| compound | symmetry | case | theory | remark | result |
|---|---|---|---|---|---|
| PtAl2 | Fm-3m | Re migration by the vacancy mechanism, on Al's site, paired with a vacancy of Al | PBEsol on r²SCAN geometries | a structure wasn't relaxed in its final electronic state | magnetic moment of Re (at the transition state) 0 μB |
| zirconium diboride | P6/mmm, hexagonal | interstitial Re diffusion | r2SCAN | - | magnetic moment of Re (in the lowest state) 0 μB; relaxation volume (in the lowest state) 31.1 Å³; shortest Re-B distance (in the lowest state) 2.03 Å |